Compound  Case  Theory  Remark  Median energy of its other sites above the most stable [eV]
an extra C atom in amorphous Ru37Ta37N26  mean over cells  r2SCAN on a learned potential's geometries  a learned potential made the glass; too high, as those sites weren't relaxed in DFT  2.21